When Ti segregated to the coincidence interface between Cu(111) and W(110) (most stable site, one solute atom per 1.11 nm², matched at 10:8 surface cells, rotated by 5.3°, W strained by -0.3% and -2.3%) is calculated with r²SCAN (remark: an idealized interface, with no sites tried inside the W), the nearest Cu neighbor distance of the Ti solute is 2.50 Å, the nearest W neighbor distance of the Ti solute is 2.67 Å, the Q$_{Bader}$(Ti solute) is 1.32 e, the m$_{Hirshfeld}$ of the Ti solute is 0.00 Bohr magnetons and the site volume of the Ti solute from Voronoi tessellation is 13.2 Å³.